DFT results

gas-phase reaction Ru(cymene)(tmm) + CH₃ → Ru(cyclo[C(CH(CH₃)₂)CHCHC(CH₂)CHCH])(tmm) + CH₄, cymene: p-cymene, tmm: trimethylenemethane
functional: ωB97M-V//ωB97X-D3(BJ)
Eckart transmission coefficient for the highest-energy transition state at 100 °C: 12
Eckart transmission coefficient for the highest-energy transition state at 200 °C: 4.2
Eckart transmission coefficient for the highest-energy transition state at 300 °C: 2.6
Eckart transmission coefficient for the highest-energy transition state at 400 °C: 2

gas-phase silylation MoH2(EtCp)2 + SiH4 → MoH2(EtCp)(SiH3) + EtCpH, EtCpH: 1-ethylcyclopentadiene
functional: ωB97M-V//ωB97X-D3(BJ)
κ_Eckart (singlet path, highest TS, 100 °C): 1
κ_Eckart (singlet path, highest TS, 200 °C): 1
κ_Eckart (singlet path, highest TS, 300 °C): 1
κ_Eckart (singlet path, highest TS, 400 °C): 1

gas-phase proton-transfer reaction AlH(CH₃)₂ + PH₃ → AlH(CH₃)(PH₂) + CH₄
functional: ωB97M-V//ωB97X-D3(BJ)
Eckart transmission coefficient for the highest-energy transition state at 100 °C: 3.7
Eckart transmission coefficient for the highest-energy transition state at 200 °C: 2.1
Eckart transmission coefficient for the highest-energy transition state at 300 °C: 1.6
Eckart transmission coefficient for the highest-energy transition state at 400 °C: 1.4

the gas-phase ligand exchange PtH2(CH3)Cp + AlH3 → PtH3Cp + AlH2(CH3)
functional: ωB97M-V//ωB97X-D3(BJ)
Eckart transmission coefficient for the highest-energy transition state at 100 °C: 1.1
Eckart transmission coefficient for the highest-energy transition state at 200 °C: 1.1
Eckart transmission coefficient for the highest-energy transition state at 300 °C: 1
Eckart transmission coefficient for the highest-energy transition state at 400 °C: 1

gas-phase ligand exchange TaH3Cp2 + Al(CH3)3 → TaH2(CH3)Cp2 + AlH(CH3)2
functional: ωB97M-V//ωB97X-D3(BJ)
Eckart transmission coefficient for the highest-energy transition state at 100 °C: 1.1
Eckart transmission coefficient for the highest-energy transition state at 200 °C: 1
Eckart transmission coefficient for the highest-energy transition state at 300 °C: 1
Eckart transmission coefficient for the highest-energy transition state at 400 °C: 1

gas-phase protolysis Ti(N(CH3)2)3Cp + HI → Ti(N(CH3)2)3I + CpH
functional: ωB97M-V//ωB97X-D3(BJ)
Eckart transmission coefficient for the highest-energy transition state at 100 °C: 1
Eckart transmission coefficient for the highest-energy transition state at 200 °C: 1
Eckart transmission coefficient for the highest-energy transition state at 300 °C: 1
Eckart transmission coefficient for the highest-energy transition state at 400 °C: 1

gas-phase protolysis TaH3Cp2 + CH3OH → TaH3(CH3O)Cp + CpH
functional: ωB97M-V//ωB97X-D3(BJ)
Eckart transmission coefficient for the highest-energy transition state at 100 °C: 2.2
Eckart transmission coefficient for the highest-energy transition state at 200 °C: 1.6
Eckart transmission coefficient for the highest-energy transition state at 300 °C: 1.4
Eckart transmission coefficient for the highest-energy transition state at 400 °C: 1.3

oxidative addition IrCl(CO)₂(g) + CH₄(g) → IrH(CH₃)Cl(CO)₂(g)
functional: ωB97M-V//ωB97X-D3(BJ)
Eckart transmission coefficient for the highest-energy transition state at 100 °C: 1.8
Eckart transmission coefficient for the highest-energy transition state at 200 °C: 1.4
Eckart transmission coefficient for the highest-energy transition state at 300 °C: 1.3
Eckart transmission coefficient for the highest-energy transition state at 400 °C: 1.2

the gas-phase silylation Pt(MeCp)(CH3)3 + SiHCl3 → Pt(SiCl3)(MeCp)(CH3)2 + CH4
functional: ωB97M-V//ωB97X-D3(BJ)
Eckart transmission coefficient for the highest-energy transition state at 100 °C: 1.2
Eckart transmission coefficient for the highest-energy transition state at 200 °C: 1.1
Eckart transmission coefficient for the highest-energy transition state at 300 °C: 1.1
Eckart transmission coefficient for the highest-energy transition state at 400 °C: 1.1

abstraction HfI₄(g) + GeH₃(g) → HfI₃(g) + GeH₃I(g)
functional: ωB97M-V//ωB97X-D3(BJ)
Eckart transmission coefficient for the highest-energy transition state at 100 °C: 1
Eckart transmission coefficient for the highest-energy transition state at 200 °C: 1
Eckart transmission coefficient for the highest-energy transition state at 300 °C: 1
Eckart transmission coefficient for the highest-energy transition state at 400 °C: 1

gas-phase abstraction Ru(cod)(CO)3 + H → Ru(cyclo[CH2CH2CHCHCH2CHCHCH])(CO)3 + H2, cod: 1,5-cyclooctadiene
functional: ωB97M-V//ωB97X-D3(BJ)
Eckart transmission coefficient for the highest-energy transition state at 100 °C: 2.7
Eckart transmission coefficient for the highest-energy transition state at 200 °C: 1.9
Eckart transmission coefficient for the highest-energy transition state at 300 °C: 1.6
Eckart transmission coefficient for the highest-energy transition state at 400 °C: 1.4

reaction TaI₅(g) + SiHCl₃(g) → Ta(SiCl₃)I₄(g) + HI(g)
functional: ωB97M-V//ωB97X-D3(BJ)
Eckart transmission coefficient for the highest-energy transition state at 100 °C: 1
Eckart transmission coefficient for the highest-energy transition state at 200 °C: 1
Eckart transmission coefficient for the highest-energy transition state at 300 °C: 1
Eckart transmission coefficient for the highest-energy transition state at 400 °C: 1

bimolecular gas-phase insertion step GeH₂ + SiH(CH₃)₃ → CH₃GeH₂SiH(CH₃)CH₃
functional: ωB97M-V//ωB97X-D3(BJ)
Eckart transmission coefficient for the highest-energy transition state at 100 °C: 1.1
Eckart transmission coefficient for the highest-energy transition state at 200 °C: 1.1
Eckart transmission coefficient for the highest-energy transition state at 300 °C: 1
Eckart transmission coefficient for the highest-energy transition state at 400 °C: 1

exchange reaction BBr₃(g) + GeH₄(g) → BHBr₂(g) + GeH₃Br(g)
functional: ωB97M-V//ωB97X-D3(BJ)
Eckart transmission coefficient for the highest-energy transition state at 100 °C: 1
Eckart transmission coefficient for the highest-energy transition state at 200 °C: 1
Eckart transmission coefficient for the highest-energy transition state at 300 °C: 1
Eckart transmission coefficient for the highest-energy transition state at 400 °C: 1

gas-phase ligand exchange Ru(acac)2(CO)2 + SiH(CH3)3 → RuH(acac)(CO)2 + Si(CH3)3(OC(CH3)(CHC(CH3)(O))), acac: acetylacetonate
functional: ωB97M-V//ωB97X-D3(BJ)
Eckart transmission coefficient for the highest-energy transition state at 100 °C: 1
Eckart transmission coefficient for the highest-energy transition state at 200 °C: 1
Eckart transmission coefficient for the highest-energy transition state at 300 °C: 1
Eckart transmission coefficient for the highest-energy transition state at 400 °C: 1

gas-phase protolysis MoH2(EtCp)2 + CH3OH → MoH2(CH3O)(EtCp) + EtCpH, EtCpH: 1-ethylcyclopentadiene
functional: ωB97M-V//ωB97X-D3(BJ)
Eckart transmission coefficient for the highest-energy transition state at 100 °C: 2.7
Eckart transmission coefficient for the highest-energy transition state at 200 °C: 1.9
Eckart transmission coefficient for the highest-energy transition state at 300 °C: 1.5
Eckart transmission coefficient for the highest-energy transition state at 400 °C: 1.4

the gas-phase protolysis Pt(MeCp)(CH3)2(NH2) + NH3 → Pt(MeCp)(CH3)(NH2)2 + CH4
functional: ωB97M-V//ωB97X-D3(BJ)
Eckart transmission coefficient for the highest-energy transition state at 100 °C: 5.5
Eckart transmission coefficient for the highest-energy transition state at 200 °C: 2.5
Eckart transmission coefficient for the highest-energy transition state at 300 °C: 1.8
Eckart transmission coefficient for the highest-energy transition state at 400 °C: 1.5